{"formula": "4H-germanium", "sg": "P63/mmc, hexagonal", "xc": "HSE06", "calculated widest gap near the Fermi level [eV]": 0.617, "calculated gap between filled and empty levels [eV]": 0.617}
{"formula": "pyrite-type GeN2", "case": "substitutional beryllium on the germanium site (Be_Ge), 1 in 16", "xc": "r2SCAN+D3(BJ)", "calculated widest gap near the Fermi level [eV]": 2.937, "calculated gap between filled and empty levels [eV]": 0.000}
{"formula": "Ga4In2P5As", "sg": "R3, rhombohedral", "case": "substitutional germanium on the phosphorus site (Ge_P) (next to 4 Ga), 1 in 10", "xc": "HSE06", "calculated widest gap near the Fermi level [eV]": 1.374, "calculated gap between filled and empty levels [eV]": 0.000}
{"formula": "MoLa3O6", "sg": "R-3, rhombohedral", "xc": "TM", "remark": "not the ground state", "calculated widest gap near the Fermi level [eV]": 0.868, "calculated gap between filled and empty levels [eV]": 0.868}
{"formula": "Ga5Al3P3As5", "sg": "P3m1", "xc": "r2SCAN+D3(BJ)", "calculated widest gap near the Fermi level [eV]": 1.326, "calculated gap between filled and empty levels [eV]": 1.326}
{"formula": "Tl2FrCl3", "sg": "I4/mmm, tetragonal", "case": "neutral missing chlorine atom (v_Cl) (next to 1 Fr and 5 Tl), 30-atom cell", "xc": "HSE06", "calculated widest gap near the Fermi level [eV]": 2.915, "calculated gap between filled and empty levels [eV]": 0.738, "net spin moment of the cell [μB]": 1, "largest spin moment on one atom [μB]": 0.115}
{"formula": "ZnCd5S4Se2", "sg": "P3m1, trigonal", "case": "neutral zinc antisite on the selenium site (Zn_Se) (site 1 of 2), 36-atom cell", "xc": "DD-RSH-CAM", "calculated widest gap near the Fermi level [eV]": 1.380, "calculated gap between filled and empty levels [eV]": 1.380}
{"formula": "tetragonal SrHfO3", "sg": "I4/mcm", "case": "Cd substituting for Sr, 1 in 8", "experimental value": "undoped SrHfO3 (cubic perovskite, Pm-3m): band gap = 6.1 eV", "xc": "M08-HX", "calculated widest gap near the Fermi level [eV]": 8.096}
{"formula": "CdBeSSe", "sg": "P3m1, trigonal", "case": "neutral missing sulfur atom (v_S), 36-atom cell", "xc": "r2SCAN50", "calculated widest gap near the Fermi level [eV]": 4.305, "calculated gap between filled and empty levels [eV]": 4.305}
{"formula": "Ge7Si5", "sg": "Pm, monoclinic", "xc": "r2SCANh", "calculated widest gap near the Fermi level [eV]": 1.145, "calculated gap between filled and empty levels [eV]": 1.145}
{"formula": "lutetium titanate (Lu2Ti2O7)", "sg": "C2/m, monoclinic", "case": "substitutional lanthanum on the lutetium site (La_Lu), 1 in 6", "xc": "HSE06", "calculated widest gap near the Fermi level [eV]": 5.603, "calculated gap between filled and empty levels [eV]": 5.603}
{"formula": "gallium oxide (Ga2O3)", "sg": "R3m, rhombohedral", "case": "substitutional tin on the gallium site (Sn_Ga) (5-fold site), 1 in 14", "experimental value": "undoped Ga2O3 (C2/m): band gap = 4.8 eV", "xc": "LDA", "calculated widest gap near the Fermi level [eV]": 1.393, "calculated gap between filled and empty levels [eV]": 0.000}
{"formula": "magnesium aluminate (MgAl2O4)", "sg": "Cmcm, orthorhombic", "case": "substitutional tin on the magnesium site (Sn_Mg), 1 in 6", "xc": "PBE0", "calculated widest gap near the Fermi level [eV]": 4.317, "calculated gap between filled and empty levels [eV]": 4.317}
{"formula": "AlGa6InN8", "sg": "P-4m2, tetragonal", "case": "neutral missing gallium atom (v_Ga) (site 2 of 2), 32-atom cell", "xc": "r2SCAN", "calculated widest gap near the Fermi level [eV]": 0.815, "calculated gap between filled and empty levels [eV]": 0.495}
{"formula": "AgCa2NaBr6", "sg": "R3, rhombohedral", "case": "substitutional magnesium on the calcium site (Mg_Ca) (site 1 of 2), 1 in 6", "xc": "DD-PBE0", "calculated widest gap near the Fermi level [eV]": 5.536, "calculated gap between filled and empty levels [eV]": 5.536}
{"formula": "Cd3Mg3S2Se4", "sg": "P3m1, trigonal", "xc": "DD-r2SCANH", "calculated widest gap near the Fermi level [eV]": 2.717, "calculated gap between filled and empty levels [eV]": 2.717}
{"formula": "SnSi11", "sg": "C222", "case": "neutral Li interstitial, 48-atom cell", "xc": "PBEsol", "calculated widest gap near the Fermi level [eV]": 0.334, "calculated gap between filled and empty levels [eV]": 0.000}
{"formula": "GaIn6As6Sb", "sg": "P1, triclinic", "case": "neutral missing arsenic atom (v_As) (site 3 of 6), 28-atom cell", "xc": "HSE06", "calculated widest gap near the Fermi level [eV]": 0.276, "calculated gap between filled and empty levels [eV]": 0.000}
{"formula": "Lu2C3N6", "sg": "R-3c, rhombohedral", "case": "substitutional cadmium on the lutetium site (Cd_Lu), 1 in 8", "xc": "PBEsol", "remark": "doubtful: the moment doesn't fit the electron count, so bands are partly filled on this k-mesh", "calculated widest gap near the Fermi level [eV]": 3.643, "calculated gap between filled and empty levels [eV]": 0.000}
{"formula": "VOF2", "sg": "P1", "xc": "HSE06", "calculated widest gap near the Fermi level [eV]": 2.858, "calculated gap between filled and empty levels [eV]": 2.858, "largest spin moment on one atom [μB]": 1.567}
{"formula": "In7NP3As3", "sg": "Imm2, orthorhombic", "case": "substitutional gallium on the indium site (Ga_In) (site 7 of 7), 1 in 14", "xc": "HSE06", "calculated widest gap near the Fermi level [eV]": 0.438, "calculated gap between filled and empty levels [eV]": 0.438}
{"formula": "Ga2Al2P3As", "sg": "P1", "xc": "PBEsol+D3(BJ)", "calculated widest gap near the Fermi level [eV]": 1.272, "calculated gap between filled and empty levels [eV]": 1.272}
{"formula": "Zr2Hf3S9Te", "case": "sheet", "xc": "HSE06", "calculated widest gap near the Fermi level [eV]": 0.804, "calculated gap between filled and empty levels [eV]": 0.804}
{"formula": "Pb3Cd3S4Se2", "sg": "Cm", "case": "neutral Pb vacancy (site 1 of 3), 36-atom cell", "xc": "LDA", "calculated widest gap near the Fermi level [eV]": 0.835, "calculated gap between filled and empty levels [eV]": 0.000}